Calculated properties

Within PBEsol + Landauer transport, the CsCl-type NiAl(110) / about 10 Å of melt-quenched Ti3SiN4 / CsCl-type NiAl(110) junction (energetically most favorable of 3 small supercell samples, bottom-to-top layer order, in-plane alignment with close-packed rows parallel) (remark: the same calculation in r2SCAN missed its lab check on sharp joins of pure metals; a learned potential made the glass; its magnetic state is unsure) is found to have a specific resistance of 4.96 fΩ m², a mean electron reflection probability of 83.8 % and a Landauer conductance per area of 0.1691 ×10¹⁵ S/m². Within rev-vdW-DF2, O adsorbed on free-standing monolayer 1T-PtS2 is found to have a most stable charge with Fermi level in mid gap of 0.00 e. A vacancy of Si in zinc-blende SiGe [F-43m] (an ordered alloy, net spin 1 μB at charge +1 and 0 μB at charge 0) was studied in DD-r2SCAN (remark: the spin is unsure), where its mass-weighted displacement ΔQ between the charge states (+1/0) equals 5.39 amu^½ Å and its largest displacement of an atom between the charge states (+1/0) equals 0.25 Å. a 5-layer stack of WSe2 in AbA BcB CaC BcB AbA stacking (bottom-up stacking notation, uppercase anions) was studied in optB86b-vdW (remark: not checked against measurements), where its valence band maximum relative to the vacuum above equals -4.980 eV and its conduction band minimum relative to the vacuum above equals -3.899 eV. Within B2GP-PLYP-D3(BJ)//ωB97X-D3(BJ), the gas-phase dissociative ionization e⁻ + Pt(cod) → Pt + cod⁺ + 2 e⁻ (cod: 1,5-cyclooctadiene) (remark: not checked against measurements; a ground state's spin is unsure) is found to have a thermochemical threshold energy at 0 K of 11.26 eV. Within RPBE//r2SCAN+rVV10, the reaction N2H4 → NHNH2* + H* (dissociative adsorption) on bare Rh(111) (0.99 nm² cell) (remark: not checked against measurements; its electronic state is in doubt; r2SCAN+rVV10's magnetism here may be an artefact) is found to have an adsorption energy before reaction (negative if bound) of -0.58 eV, a reaction energy (from the separated reactants to the product) of -0.48 eV and a reaction energy (from the separated reactants to the product, at the best site found) of -0.83 eV. A C–C defect pair (C(Si)–C(N)) in β-Si3N4 (charge +2, spin 1/2, on the N site with 3 Si at a mean 1.73 Å, about Cs symmetry, nucleus: C with 2 N at 1.36 Å and 1 C at 1.47 Å, part of the defect, 1.47 Å from the atom with the most spin) was studied in r2SCAN on HSE06 geometries (remark: in a test radical the isotropic part was over 25% off the all-electron value), where its isotropic ¹³C hyperfine coupling a equals -35.1 MHz and its axial ¹³C hyperfine coupling b (A∥ = a + 2b) equals -1.72 MHz. Within DFT-r2SCAN, the F-43m SiGe host with boron incorporated at 3.12% of the germanium lattice positions (7.3×10²⁰ cm⁻³) (ordered-alloy model without spin-orbit coupling, periodic arrangement of neutral dopant atoms, undoped bulk r2SCAN cell dimensions) (remark: the same calculation in HSE06 missed its lab check) is found to have a calculated change in the band gap (undoped host with as many holes in jellium) of 0.016 eV, an optical effective mass (undoped host with as many holes in jellium) of 0.318 m_e and a unscreened plasma energy (undoped host with as many holes in jellium) of 1.78 eV. Within ωB97X-D3(BJ), gaseous InMe2(tBu)⁺ (doublet, cation of: (tert-butyl)dimethylindium) is found to have a shortest In-C distance (center to ligand) of 2.095 Å, a longest In-C distance (center to ligand) of 2.527 Å, a smallest C-In-C angle of 101 degrees and a largest C-In-C angle of 158 degrees. The recoil ejection of Al from the surface of bare (100) face of Al (kick 50° from the outward normal at a random open azimuth to the Al atom, which has 8 Al-Al bonds to the surface and is outermost, 1.27 nm² cell at 0 K, one trajectory after a recoil of 7.923 eV) was studied in r2SCAN molecular dynamics, where its magnetic moment within the Al's atomic spheres (at 81.27 fs) equals 0.00 μB, its magnetic moment within the Al's atomic spheres (at 98.91 fs) equals 0.00 μB and its magnetic moment within the Al's atomic spheres (at 121.01 fs) equals 0.09 μB. An O–Al defect pair (O(i)–Al(Si)) in Si (charge +1, C2v symmetry, local vibrational mode: the 2nd highest of 3, an asymmetric Si-Al-Si stretch) was studied in HSE06 at r2SCAN's lattice, where its harmonic wavenumber (64-site cell, one k-point) equals 550 cm-1. a free-standing (011) film of 8 cation layers cut from polar orthorhombic (Pca21) HfO2 (polar axis c, with 1 × (O added as a peroxide) on each face per 37 Å² cell) was studied in r2SCAN+rVV10 (remark: the same calculation in HSE06 missed its lab check; it may have no barrier to the lower form; only metastable; the k-mesh can miss a band edge), where its ionisation energy (from the bulk band edge, polarization's positive face) equals 5.98 eV and its ionisation energy (from the bulk band edge, polarization's negative face) equals 7.18 eV.